compound, symmetry, functional, remark, highest-frequency Γ mode without LO–TO splitting [cm^-1]
Ba2SrHf2O7, I4/mmm, DFT-HSE06, without LO-TO splitting, 743